Calculated properties

With DFT-LDA, we obtain for strontiofluorite (strontium difluoride) (relaxed from Pnma) (remark: doubtful: a label or description may not fit the structure that was computed) an energy relative to the fluorite structure of 0.04 meV/atom.
Calculations on tetragonal CaF2 (calcium difluoride) (No. 136) with HSE06 hybrid DFT (remark: doubtful: it includes the strain energy of another functional's geometry) yield an energy relative to the fluorite structure of 48.82 meV/atom.
Calculations on hexagonal BaF2 (barium difluoride) (No. 194) with SCAN0 (remark: doubtful: it includes the strain energy of another functional's geometry) yield an energy relative to the fluorite structure of 100.6 meV/atom.